Calculated properties

CrTe₂ (chromium ditelluride) (space group Pa3̄)
functional: SevenNet-0 (machine-learned potential)
remark: doubtful: it includes the strain energy of another functional's geometry
energy relative to the octahedral (1T) structure: 59.52 meV/atom

HfS2 (space group Pa-3)
functional: PBE
remark: doubtful: it includes the strain energy of another functional's geometry
energy relative to the octahedral (1T) structure: 269.0 meV/atom